Calculated properties

orthorhombic PtCd₂Zn (Pmm2, no. 25) was studied in DFT (PBE), where its lattice constant a equals 3.036 angstrom, its b lattice parameter equals 4.609 angstrom, its lattice constant c equals 5.114 angstrom, its calculated density equals 11.26 g/cm^3, its mean distance to the closest neighbouring atom equals 2.814 angstrom and its mean Pt–neighbor distance (12 nearest neighbors) equals 2.924 angstrom.
A 2D form of Zn₂PI (parallel bilayer, I-on-P stacking) was studied in PBE+D3, where its adhesion energy between the two layers equals 0.213 J m-2.